4H-SnS2, +2% biaxial strain in (0001), no Poisson relaxation; LDA; strain energy per atom 8.621 meV per atom; half-trace of the in-plane stress tensor (compression negative) 3.006 GPa
CrW3 (Pm-3n); M06-SX (remark: doubtful); DOS within ~0.2 eV of EF 0.115 states/eV per atom
TiNi2Al3 (P-3m1), on the lattice of CoNi2Al3; HSE06; DOS within ~0.2 eV of EF 0.371 states/eV per atom
PdNaRbC2 (P3m1); PBEsol (remark: without LO-TO splitting); ω_max(Γ) 1844 cm^-1
CaBa2SbBr2Cl (P4/mmm); HSE06; Debye characteristic temperature from elastic data 196.8 K
Hg3Cd3Se2Te4 (Cm), +2.4% [010] uniaxial strain, lateral dimensions fixed; HSE06; calculated minimum direct band gap 0.587 eV
PtRh2Ga (Cmmm); PET-MAD-S 1.6 (machine-learned potential) (remark: without LO-TO splitting); ω_max(Γ) 256 cm^-1
B2NP (P-4m2); PET-OMAD-S (machine-learned potential); bulk modulus B 234 GPa
L12 TiPt3 (Pm-3m); r2SCAN; bulk resistivity at room temperature 14.5 uOhm cm
Zn3CdS3Te (Cm); HSE06; volume per atom 23.4 A^3/atom
thortveitite-type Sc2Ge2O7; SevenNet-l3i5 (machine-learned potential); formation energy -2.54 eV/atom
Cu2CrBr6 (R-3), on the lattice of Cu2MoBr6; HLE17; magnetic moment 0.22 μ_B/atom
SrLiBi (P-6m2); evGW0@r²SCAN; calculated bandgap energy 0.93 eV
Hf2N2S (P-3m1); LDA; volume per atom 13.6 A^3/atom
Pb2TaCGe2 (I-4m2); PBEsol; ρ 9.369 g/cm3; nearest-neighbor distance averaged over all atoms 2.412 Å; length of lattice vector a 3.408 Å; c lattice constant 22.96 Å; Ta-site bond length averaged over the 4 nearest neighbours 2.580 Å
CuAu2Pt3 (P-3m1), -0.5% strain applied along the [1-100] axis; EAM (force field); volume per atom 15.0 A^3/atom
GaRhFeZr (F-43m), biaxial ε∥ = +0.75%, (001) plane; HSE06 (remark: without LO-TO splitting); ω_max(Γ) 252 cm^-1
VAu (P4/nmm), on the lattice of TiAu; PBEsol; nearest-neighbor distance averaged over all atoms 2.730 Å; V-site bond length averaged over the 14 nearest neighbours 2.934 Å
Ba2SbO6 (Fm-3m); LDA (remark: doubtful: a missing or small moment may come from starting with too little spin, or none); DOS within ~0.2 eV of EF 1.417 states/eV per atom
cubic antiperovskite SnSr3O; MACE-MPA-0+D3(BJ) (machine-learned potential) (remark: without LO-TO splitting); ω_max(Γ) 232 cm^-1
AgCu2Sn (P4mm); r2SCAN; DOS within ~0.2 eV of EF 0.261 states/eV per atom; average band velocity magnitude at EF 9.558 10⁵ m/s
Co3Si (P63/mmc), -2.4% uniaxial strain along [0001]; HISS; volume per atom 9.7 A^3/atom
AlInNa2Se3S (P1); PBEsol; relative permittivity εr (electronic contribution, averaged over directions) 5.029; polarization-averaged long-wavelength refractive index 2.243
CdAgLaSb2 (P3m1); r2SCAN; frequency of the lowest Γ-point optical mode (negative values denote imaginary frequencies) 42.59 cm^-1
SnAl3 (Pm-3m); PET-OMAD-S (machine-learned potential); formation energy 0.12 eV/atom
AsP5 (Cm); r²SCAN+D3(BJ); volume per atom 20.4 A^3/atom
AlFeCo2 (Fm-3m), biaxial ε∥ = -3%, (001) plane; PBEsol; volume per atom 10.9 A^3/atom
La4Ti3O12 (R-3), -1.2% biaxial strain in the (11-20) plane; PBEsol; strain energy per atom 3.298 meV per atom; half-trace of the in-plane stress tensor (compression negative) -3.724 GPa
L12 Pt3Sn (Pm-3m), -0.5% biaxial strain in the (111) plane; r2SCAN; frequency of the lowest Γ-point optical mode (negative values denote imaginary frequencies) 85.59 cm^-1
Y2LuLaO6 (Pm), -0.5% strain applied along the [100] axis; PBEsol (remark: without LO-TO splitting); ω_max(Γ) 576 cm^-1
BaCaAu2 (P4/mmm); HSE12s+SOC (remark: doubtful); average band velocity magnitude at EF 5.474 10⁵ m/s
Cs2MgBr4 (I4/mmm); LDA; hole effective mass mh* harmonically averaged over directions 1.179 mₑ